Computed values

According to GGA-PBEsol, Ba2Pt2In (#15) has a lowest Γ-point phonon frequency excluding acoustic modes (imaginary reported as negative) of 52.08 1/cm.